Calculated properties

According to transition-state theory on r2SCAN+rVV10, the reaction Si-N + NH3 → Si-NH2 + H-N of one molecule with one Si-N bond in a-Si2N2O (for one representative 1.72 Å Si–N bond, attacked Si coordinated by 4 N, leaving N by 3 Si, at 118° and 128° to the breaking bond) (remark: not checked against measurements; a learned potential made the glass; may be several orders of magnitude too high; the attacked bond doesn't fully break; no tunnelling or back reaction) has a log₁₀ k (k in s⁻¹, from the reactant complex, 25 °C) of -18.1 and a log10 per-bond rate (s⁻¹, equilibrated with 1 bar of gas, 25 °C) of -40.9.
At the rev-vdW-DF2 + harmonic transition-state theory level, H out-diffusion at the Co/Si-terminated CoSi(100) surface (1.3 H atoms/nm², from the most stable subsurface site within 2.15 Å of the surface to the most stable surface site, tunneling neglected) (remark: not checked against measurements) shows a log₁₀(k/s⁻¹) at 200 °C of 11.7, a log₁₀(k/s⁻¹) at 300 °C of 11.9 and a log₁₀(k/s⁻¹) at 400 °C of 12.1.